Relaxed structures from a DFT study of a Si vacancy near the interface of HfO2/SiO2 on Si(001)

They can include metastable forms and reference structures, such as a clean host or a free molecule. Learned potentials proposed many of the starting structures, and made any amorphous part.

A periodic cell (H4Hf33O130Si121, charge -2), relaxed in r2SCAN:
288
Lattice="10.8885 0 0 0 10.8885 0 1.0762 -0.3654 37.9438" pbc="T T T"
O 2.895 2.687 0.108
O 8.367 8.063 0.167
Si 4.07 3.815 0.302
Si 9.499 9.231 0.281
Si 1.633 1.697 0.429
Si 2.044 7.019 0.389
Si 4.147 9.347 0.449
Si 7.244 6.935 0.514
Si 7.543 1.76 0.583
Si 9.217 3.535 0.621
Si 2.865 0.011 1.638
Si 0.283 8.112 1.563
Si 5.71 2.739 1.673
Si 3.062 5.424 1.732
Si 8.513 10.866 1.731
Si 8.353 5.344 1.815
Si 5.677 8.152 1.771
Si 0.143 2.724 1.87
Si 4.313 1.335 3.01
Si 9.833 6.751 3.028
Si 1.573 9.488 3.033
Si 1.6 4.117 3.099
Si 7.077 9.527 3.083
Si 9.821 1.251 3.215
Si 6.971 4.056 3.184
Si 4.384 6.755 3.156
Si 5.673 -0.019 4.429
Si 2.973 2.701 4.41
Si 2.957 8.141 4.428
Si 8.447 8.116 4.405
Si 8.386 2.653 4.482
Si 0.268 5.452 4.486
Si 0.289 10.791 4.524
Si 5.692 5.419 4.566
Si 1.642 1.333 5.814
Si 7.029 1.299 5.847
Si 4.306 4.032 5.844
Si 9.761 4.061 5.811
Si 9.78 9.439 5.836
Si 4.333 9.489 5.817
Si 1.639 6.793 5.853
Si 7.097 6.791 5.852
Si 2.986 -0.023 7.191
Si 0.248 2.694 7.152
Si 5.687 2.688 7.196
Si 3.015 5.431 7.218
Si 8.425 5.413 7.226
Si 0.242 8.101 7.216
Si 5.711 8.139 7.213
Si 8.397 10.786 7.186
Si 9.747 1.316 8.487
Si 1.6 4.085 8.51
Si 1.617 9.48 8.536
Si 4.352 1.326 8.567
Si 7.029 4.048 8.577
Si 4.434 6.736 8.637
Si 9.769 6.778 8.616
Si 7.095 9.42 8.632
Si 11.086 -0.049 9.842
Si 5.734 -0.037 9.913
Si 2.968 2.745 9.857
Si 8.427 2.683 9.878
Si 11.111 5.364 9.916
Si 2.999 8.126 9.899
Si 5.858 5.434 10.105
Si 8.358 7.986 10.102
Si 1.577 1.344 11.105
Si 9.569 4.19 11.246
Si 1.562 6.811 11.235
Si 7.034 1.368 11.296
Si 4.306 4.097 11.271
Si 4.444 9.423 11.251
Si 9.701 9.539 11.261
Si 7.444 6.376 11.929
Si 2.999 0.027 12.414
Si 11.004 2.688 12.383
Si 2.954 5.525 12.618
Si 11.06 8.18 12.592
Si 8.311 -0.033 12.712
Si 5.657 2.754 12.654
Si 5.797 8.045 12.706
Si 9.334 6.88 13.576
Si 1.419 4.117 13.683
Si 6.964 4.427 13.682
Si 1.591 9.65 13.758
Si 4.22 1.371 13.921
Si 9.701 1.419 13.93
Si 4.196 6.964 14.095
Si 6.916 9.547 14.193
Si 10.641 5.332 14.769
Si 2.536 2.595 15.026
Si 8.557 3.187 14.993
Si 0.485 0.274 15.157
Si 3.209 8.832 15.222
Si 5.821 5.773 15.265
Si 5.004 10.478 15.26
Si 8.158 7.891 15.4
O 1.517 1.457 15.634
O 9.704 4.222 15.59
H 11.294 6.204 15.79
O 7.002 6.793 15.791
O 7.85 2.531 16.347
O 3.046 3.377 16.377
O 11.15 10.322 16.573
H 5.278 -0.004 16.674
O 5.197 5.274 16.705
O 2.436 8.681 16.714
O 8.879 8.121 16.901
Si 1.228 9.413 17.515
Si 7.781 2.767 17.932
Si 2.547 3.444 17.898
O 1.016 4.023 17.996
O 9.995 5.962 17.982
Si 9.742 7.553 18.138
Si 5.257 4.663 18.163
O 11.164 8.315 18.242
O 6.367 3.49 18.263
O 9.177 3.491 18.405
Si 10.448 4.517 18.55
O 2.639 1.97 18.55
O 3.735 4.298 18.641
O 1.915 10.306 18.697
O 7.599 1.401 18.785
O 5.852 5.682 19.302
Si 2.028 0.821 19.474
O 8.967 7.779 19.607
O 11.417 1.343 19.868
O 6.671 10.094 19.934
O 10.675 4.713 20.149
Si 7.536 0.58 20.159
O 9.105 0.269 20.503
O 2.896 0.647 20.836
Si 6.359 5.225 20.769
Si 10.381 1.07 21.043
O 7.811 4.581 21.055
Si 9.183 8.02 21.19
Hf 6.005 8.812 21.239
O 5.275 4.181 21.426
O 7.011 1.291 21.522
O 6.363 6.681 21.52
O 10.344 8.979 21.598
O 3.249 5.795 21.65
Hf 9.708 4.501 21.767
O 10.025 2.449 21.903
O 4.159 8.266 21.901
O 7.838 8.592 22.028
O 9.318 6.609 22.057
O 1.554 7.737 22.131
O 2.821 3.192 22.152
Si 3.879 4.398 22.169
O 11.072 0.321 22.313
Si 3.014 7.218 22.359
O 5.428 10.285 22.518
Hf 3.111 1.073 22.733
O 11.279 4.848 23.118
Hf 0.693 9.271 23.101
Hf 7.572 6.651 23.304
O 2.593 9.995 23.261
Hf 6.57 0.899 23.428
O 4.877 1.97 23.526
O 1.582 1.853 23.725
O 3.837 4.624 23.833
O 6.461 5.023 23.812
Hf 10.429 1.577 23.931
O 8.849 4.893 23.94
O 8.395 2.002 23.959
O 3.34 7.23 24.034
Hf 1.835 3.866 24.146
O 5.88 7.63 24.055
Hf 4.456 9.221 24.08
O 11.459 7.864 24.64
Hf 10.421 6.065 24.699
O 10.636 10.638 24.713
O 8.722 7.478 24.766
O 6.226 10.195 24.831
O 3.714 0.362 25.049
Hf 7.498 3.629 24.992
Hf 5.036 5.945 24.974
O 10.989 3.104 25.242
O 1.371 5.514 25.44
O 6.566 1.706 25.484
Hf 4.533 2.215 25.673
O 2.711 3.042 25.877
O 5.582 4.033 25.929
Hf 2.156 7.347 25.985
O 3.717 8.801 25.995
O 6.699 6.296 26.32
O 3.752 6.048 26.493
O 8.611 9.792 26.492
O 9.789 6.025 26.585
Hf 6.83 -0.208 26.694
O 1.462 0.8 26.835
Hf 8.301 7.606 26.757
Hf 10.53 10.444 26.765
O 7.993 3.776 26.888
O 1.287 9.146 26.851
Hf 3.032 10.497 26.883
O 9.928 1.474 27.015
Hf 0.945 2.74 27.134
O 4.694 0.93 27.327
O 6.486 8.869 27.528
Hf 6.512 4.936 27.881
O 9.974 7.969 28.003
O 7.263 1.163 28.145
O 1.946 6.93 28.051
O 10.39 3.936 28.18
O 2.241 3.821 28.3
Hf 8.879 2.515 28.359
O 4.906 3.709 28.468
Hf 3.383 5.5 28.481
O 8.029 6.189 28.537
Hf 9.962 5.878 28.73
O 5.226 6.428 28.827
O 2.785 9.741 28.853
O 10.629 10.356 28.854
Hf 0.837 8.532 28.962
Hf 5.601 1.898 29.186
O 0.931 1.894 29.335
O 7.306 3.486 29.39
Hf 5.768 8.369 29.365
O 5.417 10.526 29.654
O 3.728 1.531 29.873
O 11.074 6.953 30.092
O 9.281 1.889 30.248
Hf 2.365 2.999 30.182
O 7.38 8.229 30.348
O 2.905 5.138 30.365
Hf 3.609 10.389 30.513
Hf 10.908 0.509 30.568
O 9.551 4.671 30.733
O 4.419 8.502 30.874
O 0.926 9.376 30.87
O 5.861 2.513 31.225
Hf 7.938 3.257 31.385
O 1.95 0.868 31.591
O 1.07 3.7 31.646
Si 7.721 8.417 31.918
O 3.522 3.401 32.048
Si 10.588 4.512 31.955
O 7.085 4.937 32.071
Hf 11.177 7.885 32.139
O 2.409 7.226 32.244
O 9.184 7.856 32.165
O 9.893 0.107 32.258
O 7.478 9.965 32.294
Si 4.843 2.61 32.506
Hf 2.528 5.197 32.457
O 7.823 1.715 32.606
O 11.249 5.829 32.606
O 6.521 7.6 32.743
O 3.209 9.847 32.685
O 4.261 1.122 32.849
Si 8.422 0.257 32.913
O 4.742 5.959 32.931
Si 2.747 0.485 32.984
Hf 4.065 7.965 32.955
O 9.778 3.598 33.059
Si 6.392 5.948 33.093
O 5.45 3.31 33.844
O 11.189 8.723 33.926
O 1.931 0.78 34.306
O 2.464 5.209 34.409
O 8.28 0.069 34.531
O 7.198 5.844 34.504
Si 10 3.436 34.731
O 3.428 7.623 34.8
O 11.527 2.88 35.057
O 8.8 2.505 35.234
O 9.266 7.461 35.227
O 3.501 2.529 35.306
O 9.649 4.913 35.269
Si 5.13 2.786 35.383
Si 2.461 6.454 35.447
Si 10.761 8.134 35.37
O 6.217 1.555 35.498
Si 1.972 1.947 35.454
Si 8.495 6.056 35.486
Si 7.831 1.234 35.565
O 11.834 6.969 35.692
O 5.463 3.781 36.624
O 10.83 9.201 36.612
O 1.89 1.248 36.905
O 2.887 5.887 36.9
O 7.883 5.975 36.98
O 8.185 0.772 37.053
H 10.755 3.577 37.219
H 5.874 9.554 37.179
O 4.148 7.847 37.881

A periodic cell (H4Hf33O130Si121, charge -1, net moment 1 μB), relaxed in r2SCAN:
288
Lattice="10.8885 0 0 0 10.8885 0 1.0762 -0.3654 37.9438" pbc="T T T"
O 2.834 2.672 0.139
O 8.299 8.049 0.199
Si 4.014 3.795 0.305
Si 9.44 9.209 0.282
Si 1.567 1.681 0.424
Si 1.98 6.997 0.381
Si 7.174 6.915 0.51
Si 4.077 9.337 0.464
Si 7.483 1.74 0.579
Si 9.147 3.52 0.635
Si 0.213 8.081 1.568
Si 2.787 -0.005 1.652
Si 5.643 2.709 1.678
Si 2.993 5.402 1.732
Si 8.446 10.844 1.731
Si 8.263 5.32 1.832
Si 5.604 8.128 1.776
Si 0.071 2.697 1.875
Si 4.238 1.316 3.017
Si 9.748 6.729 3.031
Si 1.492 9.464 3.041
Si 1.528 4.094 3.097
Si 7.004 9.508 3.082
Si 9.747 1.225 3.222
Si 6.886 4.025 3.204
Si 4.303 6.734 3.162
Si 2.89 2.676 4.418
Si 2.872 8.114 4.436
Si 8.366 8.097 4.413
Si 5.594 10.844 4.428
Si 8.31 2.621 4.495
Si 0.176 5.418 4.478
Si 0.208 10.763 4.54
Si 5.595 5.39 4.581
Si 1.564 1.307 5.829
Si 9.693 4.022 5.821
Si 1.523 6.768 5.844
Si 7.015 6.762 5.849
Si 4.25 9.47 5.813
Si 6.946 1.266 5.855
Si 4.198 4.011 5.868
Si 9.692 9.418 5.857
Si 2.909 -0.051 7.203
Si 5.597 2.656 7.195
Si 11.057 2.656 7.185
Si 2.846 5.391 7.223
Si 8.352 5.381 7.217
Si 5.618 8.109 7.198
Si 11.04 8.074 7.239
Si 8.313 10.766 7.215
Si 9.674 1.287 8.532
Si 1.527 9.462 8.55
Si 4.271 1.301 8.577
Si 1.475 4.039 8.594
Si 6.961 4.015 8.553
Si 4.25 6.738 8.563
Si 9.688 6.72 8.637
Si 6.984 9.396 8.633
Si 5.656 -0.054 9.929
Si 8.31 2.641 9.91
Si 2.908 2.709 9.899
Si 5.612 5.37 9.934
Si 2.892 8.111 9.922
Si 11.008 10.789 9.89
Si 10.98 5.343 10.033
Si 8.298 7.984 10.079
Si 1.526 1.296 11.133
Si 6.952 1.333 11.325
Si 4.303 4.008 11.318
Si 1.513 6.765 11.291
Si 4.315 9.46 11.253
Si 9.654 9.466 11.341
Si 9.503 4.012 11.389
Si 6.932 6.537 11.507
Si 2.966 0.048 12.481
Si 11.021 2.609 12.478
Si 2.973 5.474 12.616
Si 8.292 -0.033 12.724
Si 5.833 2.863 12.736
Si 5.654 8.124 12.711
Si 11.003 8.081 12.674
Si 7.738 4.877 13.366
Si 1.509 4.034 13.7
Si 1.605 9.562 13.779
Si 4.346 1.369 13.908
Si 9.722 1.347 14.001
Si 9.558 6.702 13.96
Si 4.233 6.868 14.12
Si 6.989 9.494 14.182
Si 2.635 2.511 15.024
Si 8.777 3.261 15.046
Si 11.003 5.271 15.074
Si 0.541 0.199 15.197
Si 6.082 5.806 15.189
Si 3.261 8.772 15.249
Si 5.073 10.425 15.243
Si 8.268 7.916 15.515
O 1.601 1.375 15.609
O 9.998 4.115 15.759
O 6.999 6.948 15.923
H 0.965 5.896 16.118
O 7.869 2.73 16.322
O 3.06 3.362 16.349
O 5.519 5.004 16.518
O 11.203 10.285 16.619
H 5.341 -0.062 16.657
O 2.502 8.671 16.739
O 8.944 8.216 17.004
Si 1.308 9.408 17.567
Si 7.854 2.779 17.944
Si 2.617 3.481 17.887
O 1.09 4.052 18.037
O 10.043 5.985 17.963
Si 5.395 4.633 18.074
Si 9.819 7.575 18.205
O 11.261 8.309 18.307
O 6.423 3.416 18.367
O 9.245 3.502 18.428
O 3.837 4.386 18.501
O 2.741 2.026 18.574
Si 10.508 4.545 18.57
O 7.725 1.353 18.701
O 2.018 10.348 18.684
O 5.966 5.704 19.181
Si 2.113 0.863 19.48
O 9.034 7.779 19.648
O 0.601 1.367 19.843
O 6.741 10.094 19.896
Si 7.612 0.577 20.116
O 10.716 4.779 20.157
O 9.182 0.282 20.475
Si 6.4 5.263 20.692
O 2.974 0.668 20.832
Si 10.448 1.094 21.02
O 7.845 4.621 21.023
Si 9.218 8.044 21.23
Hf 6.036 8.84 21.216
O 5.289 4.242 21.341
O 7.068 1.299 21.468
O 6.391 6.714 21.451
O 3.257 5.826 21.622
O 10.358 9.026 21.63
Hf 9.73 4.519 21.767
O 10.069 2.473 21.868
O 4.19 8.29 21.877
O 7.858 8.609 22.034
O 2.862 3.216 22.117
Si 3.908 4.433 22.128
O 9.359 6.633 22.083
O 1.58 7.779 22.108
O 11.147 0.359 22.291
Si 3.037 7.25 22.337
O 5.462 10.312 22.49
Hf 3.15 1.106 22.734
O 11.304 4.868 23.104
Hf 0.735 9.306 23.104
O 2.637 10.022 23.248
Hf 7.582 6.663 23.282
Hf 6.608 0.924 23.39
O 4.92 1.997 23.501
O 1.619 1.895 23.714
O 3.869 4.653 23.795
O 6.479 5.038 23.789
Hf 10.465 1.61 23.908
O 8.427 2.027 23.925
O 8.871 4.901 23.917
O 3.36 7.256 24.012
O 5.9 7.644 24.026
Hf 1.871 3.903 24.133
Hf 4.487 9.246 24.06
O 11.477 7.89 24.627
O 10.666 -0.216 24.692
Hf 10.437 6.09 24.678
O 8.727 7.484 24.748
O 6.255 10.221 24.802
O 3.74 0.397 25.03
Hf 7.52 3.645 24.977
Hf 5.054 5.964 24.956
O 11.012 3.128 25.226
O 1.39 5.541 25.422
O 6.597 1.726 25.46
Hf 4.561 2.237 25.663
O 2.741 3.074 25.86
O 5.604 4.056 25.909
Hf 2.177 7.372 25.97
O 3.738 8.83 25.973
O 6.71 6.318 26.305
O 3.769 6.068 26.475
O 8.637 9.805 26.469
O 9.805 6.043 26.565
Hf 6.86 -0.189 26.669
Hf 8.317 7.621 26.741
Hf 10.552 10.47 26.748
O 1.484 0.825 26.819
O 1.306 9.169 26.836
O 8.007 3.794 26.876
Hf 3.052 10.521 26.868
O 9.944 1.496 27
Hf 0.958 2.763 27.114
O 4.712 0.953 27.314
O 6.504 8.896 27.514
Hf 6.523 4.954 27.863
O 1.961 6.95 28.036
O 9.99 7.98 27.991
O 7.276 1.178 28.128
O 10.402 3.954 28.169
Hf 8.89 2.532 28.347
O 2.251 3.835 28.286
O 4.917 3.726 28.446
Hf 3.395 5.515 28.465
O 8.042 6.203 28.52
Hf 9.973 5.894 28.714
O 5.235 6.448 28.811
O 2.8 9.761 28.838
O 10.641 10.373 28.834
Hf 0.848 8.548 28.948
Hf 5.609 1.913 29.17
O 0.931 1.91 29.324
Hf 5.77 8.391 29.347
O 7.31 3.495 29.379
O 5.422 10.547 29.646
O 3.732 1.551 29.861
O 11.082 6.969 30.083
O 9.281 1.899 30.238
Hf 2.365 3.014 30.168
O 2.909 5.155 30.35
O 7.376 8.237 30.336
Hf 3.616 10.409 30.501
Hf 10.908 0.523 30.552
O 9.547 4.681 30.729
O 4.425 8.521 30.868
O 0.925 9.391 30.858
O 5.86 2.525 31.22
Hf 7.936 3.267 31.371
O 1.948 0.885 31.578
O 1.069 3.719 31.635
Si 10.585 4.526 31.949
Si 7.714 8.427 31.905
O 3.519 3.417 32.036
O 7.078 4.942 32.066
Hf 11.168 7.9 32.123
O 9.892 0.113 32.246
O 2.401 7.244 32.234
O 9.177 7.866 32.156
O 7.472 9.975 32.282
Hf 2.525 5.213 32.436
Si 4.836 2.623 32.495
O 7.825 1.728 32.602
O 11.242 5.846 32.599
O 6.516 7.609 32.734
O 3.203 9.861 32.68
O 4.251 1.14 32.85
Si 8.42 0.266 32.898
O 4.73 5.972 32.916
Hf 4.056 7.981 32.941
Si 2.738 0.499 32.972
O 9.779 3.61 33.059
Si 6.379 5.958 33.078
O 5.427 3.322 33.846
O 11.166 8.724 33.927
O 1.911 0.79 34.292
O 2.45 5.209 34.394
O 8.271 0.073 34.519
O 7.171 5.846 34.499
Si 9.983 3.442 34.725
O 3.416 7.624 34.796
O 11.506 2.888 35.074
O 8.787 2.506 35.238
O 9.24 7.456 35.239
O 3.48 2.522 35.324
O 9.623 4.911 35.28
Si 1.947 1.946 35.446
Si 5.106 2.783 35.375
Si 2.444 6.455 35.428
Si 10.737 8.127 35.362
Si 7.813 1.236 35.547
O 6.199 1.558 35.489
Si 8.466 6.052 35.48
O 11.819 6.972 35.694
O 5.425 3.759 36.641
O 10.785 9.18 36.626
O 1.847 1.238 36.899
O 2.855 5.875 36.889
O 8.148 0.768 37.045
O 7.839 5.964 36.974
H 10.695 3.576 37.242
H 5.809 9.554 37.204
O 4.074 7.842 37.905

A periodic cell (H4Hf33O130Si121, charge -1, net moment 1 μB), relaxed in r2SCAN:
288
Lattice="10.8885 0 0 0 10.8885 0 1.0762 -0.3654 37.9438" pbc="T T T"
O 2.884 2.701 0.133
O 8.354 8.08 0.19
Si 4.062 3.826 0.298
Si 9.492 9.242 0.275
Si 1.621 1.708 0.428
Si 2.036 7.029 0.381
Si 4.137 9.363 0.449
Si 7.233 6.945 0.511
Si 7.537 1.772 0.577
Si 9.21 3.55 0.622
Si 2.854 0.026 1.64
Si 0.275 8.123 1.559
Si 8.507 -0.009 1.728
Si 5.702 2.751 1.671
Si 3.054 5.438 1.73
Si 8.341 5.356 1.82
Si 5.666 8.165 1.771
Si 0.132 2.736 1.872
Si 4.303 1.35 3.008
Si 9.824 6.766 3.026
Si 1.56 9.501 3.03
Si 1.591 4.132 3.095
Si 7.067 9.544 3.078
Si 9.809 1.265 3.215
Si 6.957 4.069 3.184
Si 4.37 6.77 3.154
Si 5.662 -0.002 4.426
Si 2.961 2.716 4.408
Si 8.436 8.132 4.401
Si 2.944 8.157 4.426
Si 8.375 2.669 4.48
Si 0.259 5.467 4.483
Si 0.278 10.805 4.522
Si 5.677 5.434 4.563
Si 1.63 1.348 5.812
Si 7.016 1.319 5.844
Si 4.292 4.048 5.844
Si 9.752 4.077 5.805
Si 7.085 6.806 5.844
Si 4.32 9.506 5.81
Si 9.768 9.455 5.833
Si 1.626 6.809 5.852
Si 2.975 -0.007 7.187
Si 0.233 2.713 7.151
Si 5.672 2.706 7.196
Si 3 5.448 7.218
Si 8.415 5.427 7.218
Si 0.231 8.119 7.216
Si 5.698 8.153 7.2
Si 8.384 10.807 7.179
Si 9.741 1.331 8.486
Si 1.586 4.095 8.512
Si 1.604 9.499 8.533
Si 4.335 1.346 8.564
Si 7.014 4.077 8.575
Si 4.419 6.759 8.628
Si 9.744 6.798 8.611
Si 7.069 9.45 8.612
Si 11.08 -0.03 9.844
Si 5.711 -0.024 9.907
Si 8.36 2.66 9.87
Si 2.964 2.767 9.862
Si 11.121 5.423 9.915
Si 2.988 8.145 9.893
Si 5.833 5.452 10.102
Si 8.354 8.046 10.076
Si 1.6 1.334 11.105
Si 9.74 4.003 11.164
Si 4.418 9.447 11.248
Si 7.007 1.35 11.315
Si 4.308 4.099 11.288
Si 1.577 6.834 11.252
Si 9.711 9.555 11.27
Si 7.354 6.546 11.829
Si 2.997 0.023 12.437
Si 11.072 2.616 12.466
Si 2.954 5.524 12.624
Si 11.067 8.189 12.597
Si 8.312 -0.037 12.717
Si 5.643 2.737 12.668
Si 5.743 8.107 12.732
Si 9.323 6.863 13.498
Si 1.438 4.122 13.72
Si 6.987 4.382 13.652
Si 1.603 9.638 13.778
Si 4.219 1.355 13.942
Si 9.697 1.385 13.968
Si 4.199 6.939 14.108
Si 6.933 9.551 14.209
Si 10.614 5.329 14.746
Si 8.548 3.162 15.008
Si 2.545 2.583 15.058
Si 0.491 0.249 15.185
Si 3.225 8.81 15.242
Si 5.845 5.738 15.251
Si 5.019 10.464 15.286
Si 8.172 7.859 15.38
O 1.508 1.452 15.638
O 9.683 4.226 15.568
H 11.228 6.254 15.742
O 7.001 6.785 15.767
O 7.857 2.505 16.356
O 3.062 3.354 16.398
O 11.162 10.3 16.591
H 5.283 -0.008 16.695
O 5.233 5.218 16.679
O 2.449 8.669 16.721
O 8.928 8.075 16.851
Si 1.243 9.396 17.54
Si 7.792 2.743 17.949
Si 2.559 3.43 17.925
O 1.027 4.007 17.994
O 10.011 5.935 17.969
Si 9.758 7.524 18.133
Si 5.277 4.644 18.163
O 11.18 8.287 18.238
O 6.375 3.462 18.262
O 9.192 3.471 18.395
O 2.653 1.956 18.57
O 3.75 4.299 18.636
Si 10.46 4.497 18.565
O 1.934 10.295 18.703
O 7.606 1.374 18.784
O 5.878 5.671 19.282
Si 2.039 0.807 19.5
O 8.971 7.769 19.582
O 11.422 1.321 19.872
O 6.668 10.079 19.93
Si 7.539 0.558 20.167
O 10.685 4.7 20.154
O 9.111 0.252 20.494
Si 6.37 5.22 20.764
O 2.905 0.627 20.854
Si 10.38 1.055 21.047
O 7.819 4.568 21.038
Si 9.19 8.012 21.173
Hf 6.004 8.809 21.253
O 5.28 4.18 21.412
O 7.018 1.275 21.524
O 6.372 6.678 21.506
O 3.254 5.785 21.648
O 10.363 8.963 21.566
Hf 9.71 4.489 21.778
O 10.025 2.438 21.897
O 4.157 8.258 21.889
O 9.316 6.601 22.035
O 7.852 8.59 22.015
O 1.556 7.721 22.131
O 2.835 3.179 22.153
Si 3.888 4.39 22.17
O 11.061 0.305 22.319
Si 3.018 7.208 22.357
O 5.422 10.286 22.523
Hf 3.123 1.062 22.756
O 11.285 4.841 23.115
Hf 0.692 9.256 23.095
Hf 7.581 6.652 23.3
O 2.588 9.981 23.264
Hf 6.575 0.894 23.438
O 4.889 1.973 23.532
O 1.581 1.847 23.721
O 3.845 4.62 23.831
O 6.469 5.025 23.806
Hf 10.431 1.568 23.937
O 8.856 4.889 23.927
O 8.399 2.001 23.956
O 3.347 7.225 24.031
O 5.887 7.631 24.039
Hf 1.841 3.86 24.146
Hf 4.455 9.216 24.083
O 11.462 7.854 24.638
Hf 10.428 6.055 24.704
O 10.637 10.629 24.715
O 8.729 7.471 24.761
O 6.226 10.192 24.835
O 3.713 0.364 25.037
Hf 7.502 3.627 24.991
Hf 5.042 5.944 24.97
O 10.992 3.102 25.241
O 1.379 5.507 25.44
O 6.574 1.703 25.489
Hf 4.54 2.217 25.679
O 2.715 3.037 25.875
O 5.588 4.033 25.922
Hf 2.16 7.343 25.984
O 3.72 8.8 25.994
O 6.703 6.295 26.315
O 3.759 6.047 26.491
O 8.611 9.787 26.491
O 9.791 6.019 26.585
Hf 6.831 -0.214 26.699
O 1.462 0.798 26.834
Hf 8.304 7.604 26.756
O 1.289 9.142 26.849
Hf 10.531 10.44 26.767
O 7.996 3.774 26.886
Hf 3.031 10.496 26.879
O 9.929 1.471 27.013
Hf 0.945 2.738 27.134
O 4.695 0.923 27.324
O 6.491 8.862 27.53
Hf 6.514 4.936 27.878
O 1.946 6.925 28.049
O 9.979 7.965 28
O 7.264 1.159 28.148
O 10.391 3.933 28.183
O 2.244 3.816 28.3
Hf 8.879 2.512 28.357
O 4.909 3.702 28.458
Hf 3.385 5.497 28.478
O 8.031 6.189 28.535
Hf 9.963 5.876 28.73
O 5.229 6.423 28.827
O 2.786 9.739 28.847
O 10.63 10.353 28.855
Hf 0.841 8.531 28.959
Hf 5.602 1.895 29.186
O 0.931 1.891 29.337
O 7.307 3.485 29.39
Hf 5.77 8.365 29.366
O 5.414 10.521 29.652
O 3.729 1.529 29.876
O 11.074 6.956 30.094
O 9.28 1.888 30.249
Hf 2.365 2.997 30.183
O 2.907 5.137 30.364
O 7.382 8.23 30.351
Hf 3.606 10.386 30.509
Hf 10.908 0.508 30.567
O 9.551 4.671 30.736
O 4.418 8.499 30.876
O 0.934 9.378 30.869
O 5.862 2.512 31.227
Hf 7.938 3.257 31.382
O 1.951 0.872 31.594
O 1.071 3.703 31.647
Si 7.721 8.42 31.92
Si 10.59 4.515 31.956
O 3.523 3.403 32.05
O 7.087 4.936 32.076
Hf 11.177 7.886 32.133
O 2.409 7.228 32.246
O 9.185 7.861 32.172
O 9.895 0.106 32.261
O 7.476 9.967 32.3
Si 4.843 2.612 32.506
Hf 2.529 5.2 32.453
O 7.827 1.72 32.614
O 11.249 5.832 32.608
O 6.521 7.602 32.745
O 3.212 9.85 32.688
Si 8.424 0.26 32.913
O 4.262 1.129 32.864
O 4.741 5.961 32.934
Si 2.749 0.488 32.985
Hf 4.067 7.968 32.95
O 9.783 3.602 33.066
Si 6.392 5.951 33.092
O 5.448 3.315 33.847
O 11.194 8.722 33.928
O 1.933 0.784 34.31
O 2.459 5.21 34.411
O 8.281 0.074 34.535
O 7.196 5.847 34.508
Si 10 3.442 34.731
O 3.428 7.627 34.804
O 11.525 2.885 35.072
O 8.802 2.512 35.247
O 9.265 7.465 35.24
O 3.501 2.533 35.324
O 9.649 4.916 35.28
Si 5.128 2.791 35.38
Si 2.46 6.46 35.441
Si 10.763 8.136 35.367
O 6.217 1.563 35.508
Si 1.97 1.951 35.453
Si 8.494 6.06 35.484
Si 7.831 1.241 35.562
O 11.836 6.977 35.71
O 5.458 3.786 36.629
O 10.823 9.207 36.615
O 1.883 1.256 36.911
O 2.889 5.893 36.9
O 7.88 5.982 36.984
O 8.18 0.78 37.057
H 10.761 3.603 37.23
H 5.867 9.575 37.186
O 4.136 7.864 37.892
